{"compound": "NiMn", "space_group": "R-3m", "system": "(10-10) surface, 4.9 Å film", "method": "r2SCAN", "remark": "doubtful", "work function [eV]": 4.68}
{"compound": "orthorhombic nickel monosilicide", "space_group": "Pnma, no. 62", "system": "(001) slab, 13.7 Å film", "lab value": "NiSi (Pnma): work function = 4.84 eV", "method": "PBE", "work function [eV]": 4.40}
{"compound": "trigonal WMoSeS3", "space_group": "P3m1, no. 156", "method": "r2SCAN+D3(BJ)", "bulk modulus [GPa]": 59}
{"compound": "In2Ga3PAs4", "space_group": "Cm", "system": "Si substituting for Ga (site 2 of 3), 1 in 9", "method": "WC", "remark": "doubtful: it includes the strain energy of another functional's geometry", "substitution energy [eV]": 1.04}
{"compound": "rhombohedral yttrium scandium indium nitride Y2ScInN4", "space_group": "R-3m, no. 166", "system": "hafnium dopant on a scandium site (Hf_Sc), 1 in 4", "method": "PBE", "remark": "doubtful: it includes the strain energy of another functional's geometry", "substitution energy [eV]": -0.17}
{"compound": "tetragonal indium aluminum antimonide InAlSb2", "space_group": "P-4m2, no. 115", "method": "PBEsol", "lattice constant a [Å]": 4.487, "lattice constant c [Å]": 6.323}
{"compound": "trigonal aluminum scandium oxide AlScO3", "space_group": "P3m1, no. 156", "system": "2D sheet, 1 layer", "method": "PBE+D3(BJ)", "remark": "doubtful", "electron affinity [eV]": 6.54}
{"compound": "cubic Si4GeC3", "space_group": "P-43m, no. 215", "system": "neutral silicon antisite on the germanium site (Si_Ge), 32-atom cell, from the pure elements", "method": "PBEsol", "formation energy [eV]": -0.27}
{"compound": "rhombohedral silver thioarsenite", "space_group": "R3c, no. 161", "system": "silicon dopant on an arsenic site (Si_As), 1 in 4", "method": "MACE-MPA-0 (machine-learned potential)", "substitution energy [eV]": -0.17}
{"compound": "hexagonal niobium carbide", "space_group": "P63/mmc, no. 194", "system": "(10-10) slab, 5.4 Å film", "lab value": "NbC (Fm-3m): work function = 3.8 eV", "method": "r2SCAN", "work function [eV]": 3.82}
{"compound": "rhombohedral Li2TaSbO6", "space_group": "R-3, no. 148", "system": "(11-20) slab, 5.2 Å film", "method": "PW91", "electron affinity [eV]": 4.15}
{"compound": "orthorhombic hafnium tantalum carbide HfTa2C3", "space_group": "Immm, no. 71", "method": "PET-OMat-S (machine-learned potential)", "formation energy [eV/atom]": -0.79}
{"compound": "α-quartz germanium dioxide", "space_group": "P3121, no. 152", "system": "(0001) slab, 9.4 Å film", "method": "PET-OMAD-S (machine-learned potential)", "surface energy [J/m2]": 1.00}
{"compound": "CsCNS", "space_group": "Pnma", "system": "(100) surface, 15.9 Å film", "method": "r2SCAN", "electron affinity [eV]": 0.91}
{"compound": "orthorhombic Pd2GeSi", "space_group": "Pmn21, no. 31", "system": "(100) slab, 5.2 Å film", "method": "PBEsol", "mean distance to the nearest neighbour [Å]": 2.409, "distance between the film's outermost nuclei [Å]": 3.396, "shortest distance between two atoms [Å]": 2.369}
{"compound": "Heusler LiPd2Ge", "system": "gold dopant on a palladium site (Au_Pd), 1 in 16", "method": "PBEsol", "density of states within about 0.4 eV of the Fermi level [states/eV per atom]": 0.442}
{"compound": "cubic indium gallium antimonide InGa3Sb4", "space_group": "P-43m, no. 215", "method": "PBEsol", "elastic constant C11 [GPa]": 73.46, "elastic constant C12 [GPa]": 36.23, "highest zone-centre vibration of the computed cell [cm⁻¹]": 207.0}
{"compound": "Ni3Al5", "space_group": "C2/m", "system": "neutral Al vacancy (next to 6 Al and 6 Ni), 32-atom cell, Al-rich", "method": "PET-OMAD-S (machine-learned potential)", "formation energy [eV]": 0.93}
{"compound": "AuCuSn8", "space_group": "C222", "system": "(100) surface, 10.0 Å film", "method": "PBE", "mean distance to the nearest neighbour [Å]": 2.736, "distance between the film's outermost nuclei [Å]": 8.944, "shortest distance between two atoms [Å]": 2.677}
{"compound": "tetragonal yttrium scandium indium nitride YScInN3", "space_group": "I4mm, no. 107", "method": "PET-MAD-S 1.6 (machine-learned potential)", "formation energy [eV/atom]": -1.35}
{"compound": "delafossite copper indium oxide", "method": "PBE", "formation energy [eV/atom]": -1.11}
{"compound": "orthorhombic Zr2S3O", "space_group": "Pmc21, no. 26", "method": "r2SCAN+D3(BJ)-ATM", "remark": "doubtful: the cell and its end members may not have kept one structure", "energy of mixing from ZrO2 and ZrS2 in the Pnma structure [meV/atom]": 47.62}
{"compound": "Al5P3Sb2", "space_group": "R3m", "system": "neutral P vacancy (site 1 of 3), 40-atom cell", "method": "PBE", "mean outward shift of the defect site's first shell of neighbours [Å]": -0.370, "largest shift of a host atom [Å]": 1.207}
{"compound": "monoclinic hafnium titanium silicide HfTi7Si8", "space_group": "Pm, no. 6", "method": "PET-MAD-S 1.6 (machine-learned potential)", "shear modulus (Hill average) [GPa]": 94.61, "Young's modulus (Hill average) [GPa]": 231.2, "Poisson's ratio (Hill average)": 0.222}
{"compound": "tetragonal Hf2ZrCN2", "space_group": "I4mm, no. 107", "method": "PBEsol", "volume [Å³/atom]": 11.8}
{"compound": "As2Se3", "space_group": "C2/m", "system": "sheet, 1 layer", "method": "revPBE+D3(BJ)", "electron effective mass [m_e]": 0.12}
{"compound": "RhSn", "space_group": "P213", "system": "(001) surface, 10.2 Å film", "method": "optB88-vdW", "remark": "doubtful: it includes the strain energy of another functional's geometry", "surface energy [J/m2]": 0.88}
{"compound": "tetragonal Fe2SSe", "space_group": "P4mm, no. 99", "method": "LDA", "density of states within about 0.2 eV of the Fermi level [states/eV per atom]": 0.650, "mean Fermi velocity [10⁵ m/s]": 2.777}
{"compound": "orthorhombic molybdenum rhenium selenide Mo3ReSe8", "space_group": "Pmm2, no. 25", "system": "indium dopant on a molybdenum site (In_Mo) (site 1 of 3), 1 in 6", "method": "vdW-DF-cx", "density of states within about 0.4 eV of the Fermi level [states/eV per atom]": 0.551}
{"compound": "MgLi", "space_group": "R-3m", "method": "WC", "density of states within about 0.4 eV of the Fermi level [states/eV per atom]": 0.415}
{"compound": "Tl8SeS4Te3", "space_group": "Cmm2", "system": "neutral Se-on-Te antisite (site 2 of 2), 32-atom cell, from the pure elements", "method": "LDA", "remark": "doubtful: it includes the strain energy of another functional's geometry", "formation energy [eV]": -0.11}
{"compound": "rhombohedral Al5P3As2", "space_group": "R3m, no. 160", "method": "PBE", "lowest optical phonon at the zone centre (negative if imaginary) [cm⁻¹]": 56.51}